DFT-LDA run on MgVI4 (P2/m, no. 10), two-dimensional crystal, layer count 2 finished: maximum atom-resolved spin moment = 2.495 μ_B
HSE06 hybrid DFT run on copper molybdate (CuMoO4) (Cmcm, no. 63), (110) surface plane, 4.8 Å slab (remark: doubtful) finished: maximum atom-resolved spin moment = 0.754 μ_B
DFT (PBEsol) run on SrVP2O8 (C2/m, no. 12) finished: maximum atom-resolved spin moment = 0.830 μ_B
vdW-DF2 run on Cs2Mn3Se4 (Ibam, no. 72) (remark: not the ground state) finished: maximum atom-resolved spin moment = 4.274 μ_B
r2SCAN meta-GGA run on KHBr2 (I4/mcm, no. 140), Br-site Se, 1 of 16 replaced (remark: doubtful: two programs disagree under PBEsol) finished: maximum atom-resolved spin moment = 0.141 μ_B
EV93 run on NiTi2O5 (Cmcm, no. 63) finished: maximum atom-resolved spin moment = 1.590 μ_B
MS-B86bl run on CsMnCl3 (Pm-3m) finished: maximum atom-resolved spin moment = 4.490 μ_B
r2SCAN meta-GGA run on L12 FePd3 (Pm-3m, no. 221) finished: maximum atom-resolved spin moment = 3.480 μ_B [experimental value: ordered moment 2.73 μB (AuCu3 type, for Fe, literature value, atomic order possibly incomplete)]
DFT-LDA run on U3Sb4 (I-43d, no. 220) (remark: doubtful: the moment doesn't fit the electron count, so bands are partly filled on this k-mesh) finished: maximum atom-resolved spin moment = 1.781 μ_B [experimental value: ordered moment 1.72 μB (Th3P4 type, for U, U1-4 sites, net moment along [001])]
PBEsol+SOC run on Li6CoO4 (P4_2/nmc, no. 137) finished: maximum atom-resolved spin moment = 2.416 μ_B, maximum absolute local orbital moment = 0.189 μ_B
r2SCAN-L run on Ta2VO6 (P42/mnm) (remark: not the ground state) finished: maximum atom-resolved spin moment = 2.400 μ_B
r2SCAN meta-GGA run on CsAcS2 (R-3m), As substituting for S, 1 in 14 (remark: doubtful) finished: maximum atom-resolved spin moment = 0.629 μ_B
N12 run on Sr2RuAlO6 (Fm-3m, no. 225) (remark: not the ground state; doubtful: the moment doesn't fit the electron count, so bands are partly filled on this k-mesh) finished: maximum atom-resolved spin moment = 1.700 μ_B
GAM run on HMnNiO3 (Cmc21) finished: maximum atom-resolved spin moment = 3.748 μ_B
HSE06 hybrid DFT run on LiNbO3-type ZnSnO3 (R3c), Re substituting for Zn, 1 in 8 (remark: doubtful: differences from other cells or methods may come from unequal k-meshes, smearings or other settings) finished: maximum atom-resolved spin moment = 1.756 μ_B
optPBE-vdW run on double perovskite Bi2MnNiO6 (P2_1/c, no. 14) finished: maximum atom-resolved spin moment = 2.798 μ_B
PBEsol+SOC run on ordered USi0.5Ge0.5O4 (I-4, no. 82) (remark: doubtful: the moment doesn't fit the electron count, so bands are partly filled on this k-mesh) finished: maximum atom-resolved spin moment = 1.633 μ_B, maximum absolute local orbital moment = 2.282 μ_B
DFT (PBEsol) run on InGa3Al4P8 (R3m), neutral P vacancy (site 8 of 8), 48-atom cell finished: maximum atom-resolved spin moment = 0.072 μ_B
HSE06 hybrid DFT run on CaHCl2 (P-1, no. 2), Cl-site Te (site 1 of 2), 1 of 20 replaced (remark: doubtful: two programs disagree under PBEsol) finished: maximum atom-resolved spin moment = 0.673 μ_B
BEEF-vdW run on CrGeO4 (I41md), (110) surface, 4.4 Å film finished: maximum atom-resolved spin moment = 1.908 μ_B
DFT (PBEsol) run on Gd2Si2O7 (P21/c), (010) surface, 5.5 Å film finished: maximum atom-resolved spin moment = 6.818 μ_B
HSE06 hybrid DFT run on Cr2AlInSe6 (Cm) finished: maximum atom-resolved spin moment = 3.190 μ_B
HSE06 hybrid DFT run on LiFeO3 (Pnna, no. 52) (remark: not the ground state) finished: maximum atom-resolved spin moment = 2.669 μ_B
HSE06 hybrid DFT run on LaAl3O6 (C2/c, no. 15), La-site Hf, 1 of 4 replaced (remark: doubtful: differences from other cells or methods may come from unequal k-meshes, smearings or other settings) finished: maximum atom-resolved spin moment = 0.399 μ_B